clean m-HfO2(-111), C atom (bonded to 3 H and Al) of intact adsorbed AlMe2Cl, surface concentration Γ = 0.76 nm⁻²; HSE06 ΔSCF on r²SCAN+rVV10 geometries (remark: not checked against measurements); core-level C 1s binding-energy shift (relative to C bonded to 3 H and Al in gaseous AlMe2Cl) -1.44 eV
wurtzite AlN (P63mc), Mn on Al's site, neutral, 4 unpaired electrons, averaged over directions; PBEsol (partly with r²SCAN force constants) + T-matrix and Boltzmann transport (remark: the same calculation in r2SCAN missed its lab check; leaves out scattering by the defect's spin or reorientation; sensitive to a small gap between the defect's levels); threshold defect concentration (lowering the lattice thermal conductivity at 300 K by 10%) 3.4e+18 cm⁻³; threshold defect concentration (lowering the lattice thermal conductivity at 300 K by 50%) 5.6e+19 cm⁻³
Σ = 13 (431) symmetrical tilt boundary about [-111] in b.c.c. iron; DFT-r2SCAN (remark: r2SCAN probably overstates its magnetism); radius of the largest interstitial hole, to the nearest nucleus 1.81 Å
bare Cu(111), reaction Ru(EtCp)2 → Ru(EtCp)* + EtCp* (Ru(EtCp)2 = bis(ethylcyclopentadienyl)ruthenium) at a full inhibitor layer of trichloro(propyl)silane (bound by Si(nPr)Cl3 → SiC3H7Cl2* + Cl*; 2.0 per nm²), 1.48 nm² cell, gas at 10 Pa; transition-state theory on rev-vdW-DF2//r²SCAN+rVV10 (remark: not checked against measurements; a surface atom is drawn up, over an unknown barrier; from a constrained structure, not a true saddle; the inhibitors move aside, over an unknown barrier; with estimated vibrations); log10 of the rate constant of the reaction from the adsorbed state in s⁻¹ (250 °C) -10.5
wurtzite GaN with La on 8.33% of the cation sites, (0001) film at +2% biaxial strain, one quasi-random Ga44La4N48 cell; r²SCAN+rVV10 (remark: not checked against measurements); electromechanical coupling kt² 3.7 %
the gas-phase dissociative ionization e⁻ + ZrCl3(OSiH3) → ZrCl3 + SiH3O⁺ (rearranged) + 2 e⁻; PBE0-D3(BJ)//ωB97X-D3(BJ) (remark: not checked against measurements); thermochemical threshold energy at 0 K 11.83 eV
amorphous Si3N4 with 4.3 NH2 and 4.3 NH per nm², reaction [C4H11N]* + HfCl4 → [C4H11N]·HfCl4* at a full inhibitor layer of butylamine (bound by BuNH2 → C4H11N*; 1.7 per nm²), 1.16 nm² cell; ωB97M-V//r²SCAN+rVV10 (remark: not checked against measurements; its edge-sharing tetrahedra may be unusually reactive; one patch of a glass that a learned potential made; the reference layer relaxed to a lower form; the slab has a lower form); reaction energy (from the separated reactants to the adsorbed products) -1.75 eV
Gd-substituted Ga0.75Sc0.25N in the zinc blende structure, with a Gd cation site fraction of 12.5%, zero external stress, random alloy modelled by one Ga30Sc12Gd6N48 SQS; DFT-r2SCAN (remark: not checked against measurements); energy relative to the wurtzite phase 71.1 meV per formula unit
gaseous TiF, name: titanium monofluoride; binary-encounter-Bethe (BEB) theory on Hartree-Fock orbitals with an ωB97M-V threshold (remark: not checked against measurements; Hartree-Fock's electronic state may differ from DFT's); peak total electron-impact ionization cross section 5.04 Å²; electron energy at the peak of the ionization cross section 75 eV
S substituting for Al at the coincidence interface of Al-terminated θ-CuAl2(001) with TiN(001), Γ = 1/0.72 atoms/nm², 1:4 interface supercell, twisted by 0°, TiN lattice strained 0.3% and 0.3%; DFT-PBEsol (remark: not checked against measurements; an idealized interface, with no sites tried inside the TiN; the solute relaxes over 1 Å off that site); segregation energy from a substitutional site in bulk CuAl2 (negative if bound) (most stable site) -0.15 eV
monoclinic P21/c HfO2 with 6.25% cation-site Sm doping and 1.56% of O sites vacant for charge compensation, zero external stress, random alloy modelled by one Hf30Sm2O63 SQS; DFT (LDA) (remark: not checked against measurements); energy relative to the polar Pca21 phase -31.0 meV per formula unit
rhombohedral LaAlO3 (R-3c), interstitial H, charge +1, C1 symmetry, local vibrational mode: the highest of 3, mainly a stretch of O-H; RPBE at r²SCAN's lattice (remark: rough, as the stretch pulls hard on its neighbours); harmonic wavenumber 3214 cm-1
clean Rh(111), surface Rh atom (bonded to 9 Rh, and to N of the adsorbate; 0.3 Å above the adsorbate-free surface's top heavy atom; one of 2 alike) beside intact adsorbed Ta(NMe2)5, surface concentration Γ = 1.01 nm⁻²; PBEsol ΔSCF on r²SCAN+rVV10 geometries (remark: its lab check passed, but had no case like this; at best metastable, as a reacted form is lower); core-level Rh 3d5/2 binding energy (from the Fermi level, calibrated to one measured line) 307.04 eV; core-level Rh 3d5/2 binding-energy shift (relative to the substrate's own line) -0.18 eV
antipolar orthorhombic (Pbca) ZrO2 with La on 12.5% of the cation sites and compensating vacancies on 3.12% of the O sites, with the dopants clustered on neighbouring sites, supercell of Zr28La4O62, σ_ij = 0 for all components; HSE06 on r²SCAN+rVV10 geometries (remark: not checked against measurements); computed band gap (counting any defect levels) 5.1 eV
a-GeO2, reaction Ge-O + HF → Ge-F + H-O of one molecule with one Ge-O bond, one 1.75 Å bond taken as typical, in a 132° Ge–O–Ge linkage with 4 O on the attacked Ge and 2 Ge on the leaving-group O, reactant state with the molecule nearby; r²SCAN+rVV10 (remark: a learned potential made the glass); distance from the attacked Ge to the leaving O 1.74 Å; distance from the attacked Ge to the molecule's F 4.09 Å; distance from the molecule's F to the transferred H 0.94 Å; distance from the leaving O to the transferred H 3.39 Å
charge-compensated Al/Ti co-doped polar orthorhombic HfO2 (Pca2_1) with Al on 12.5% and Ti on 6.25% of cation sites and vacancies on 3.12% of O sites, stress-free, one Hf26Al4Ti2O62 SQS, monodomain, 1 = long axis, 3 = polarization direction with fluorite as the nonpolar reference; DFT-HSE06 (remark: not checked against measurements; the polar phase is strongly distorted); elastic constant C11 206 GPa; elastic constant C22 368 GPa; elastic constant C33 338 GPa; elastic constant C23 120 GPa; elastic constant C13 35 GPa; elastic constant C12 101 GPa
formation of Ir(CH2CHCH2)2(CH2CHCH)* and H* from Ir(CH2CHCH2)3* on the Al/Ir-terminated IrAl(110) slab with CH2CHCH2 preadsorbed at a surface density of 2.8 nm⁻², cell cross-section 1.79 nm^2; harmonic transition-state theory on r²SCAN+rVV10//rev-vdW-DF2 (remark: the same calculation in rev-vdW-DF2 missed its lab check on clean surfaces' barriers; may be too fast, as any rise to the separated fragments isn't counted); log10 of the forward rate constant in s⁻¹ (200 °C) 10.4; log10 of the forward rate constant in s⁻¹ (300 °C) 10.7; log10 of the forward rate constant in s⁻¹ (400 °C) 10.9; log10 of the reaction probability per collision from the gas (300 °C, if the layer doesn't block it) -0.8
an isolated pair of neutral O and S atoms, lowest electronic state found, positive if the S end is positive; scalar-relativistic r²SCAN; dipole moment (0.1 Å apart) 3.60 D; dipole moment (0.125 Å apart) -2.64 D; dipole moment (0.15 Å apart) -3.34 D; dipole moment (0.2 Å apart) -4.05 D; dipole moment (0.25 Å apart) -4.38 D; dipole moment (0.3 Å apart) -4.49 D
monoclinic P21/c HfO2 with 12.5% cation-site In doping and 3.12% of O sites vacant for charge compensation, zero external stress, random alloy modelled by one Hf28In4O62 SQS; DFT-r2SCAN; mean static permittivity (at fixed strain) 17.0; lowest principal static permittivity (at fixed strain) 14.6; middle principal static permittivity (at fixed strain) 17.3; highest principal static permittivity (at fixed strain) 19.1
Hf substituting for one Si atom at a depth of 2.5 Å in Si-terminated tetragonal WSi2(112); RPBE on rescaled rev-vdW-DF2 geometries (remark: the same calculation in rev-vdW-DF2 missed its lab check on pure metals); substitution energy (Hf taken from solid Hf, Si returned to solid Si) 1.06 eV; segregation energy (from the like site 4.4 Å deep, negative if this site is favored) -0.22 eV
reaction RuCp2* + H* → Ru(Cp)* + CpH* on Ru(10-11); rev-vdW-DF2 (remark: this method missed its lab check; the path may rise further; a lower path, on which other bonds change too, may exist; only an estimate, as no saddle converged); activation barrier from the separately adsorbed reactants 1.57 eV
a-InGaZnO4 model prepared by cooling at 3 K/ps, In atom (bonded to 5 O; 2.60 Å from the defect) at interstitial H (charge +1; as a hydroxyl; nearest metals Ga at 2.4 Å, In at 2.6 Å, Zn at 2.7 Å, Zn at 2.7 Å and Ga at 2.9 Å); LAK on r²SCAN geometries (remark: such values missed their lab check, which had only other elements; a learned potential made the glass); quadrupole coupling C_Q of ¹¹⁵In -275 MHz
cadmium sulphide (CdS) (P6_3mc), (0001) I2 intrinsic stacking fault; PBEsol on r²SCAN geometries; fault energy 7.4 mJ/m²
cadmoselite (cadmium selenide), Mo interstitial defect; DFT-HSE06 (remark: a lower state may be missing; spin-orbit coupling matters here, and is left out; less sure for a partly filled d or f shell; this method missed its lab check); transition level above valence band (+3/+2) 0.82 eV; transition level below conduction band (+3/+2) 0.76 eV; transition level above valence band (+2/+1) 1.41 eV; transition level below conduction band (+2/+1) 0.17 eV